Calculated properties

1. rutile GeO2 (space group P42/mnm), Pd on Ge's site, charge -1, spin 1/2, about C2h symmetry, nucleus: Ge with 6 O at 1.86 to 1.92 Å, 3.43 Å from the atom with the most spin, mean of 2 alike: HSE CQ(⁷³Ge) 12.2 MHz, electric field gradient asymmetry parameter 0.26, atomic spin population (Voronoi partitioning) 0.001 electrons, s contribution to the site's PAW-sphere spin magnetisation 0.001 electrons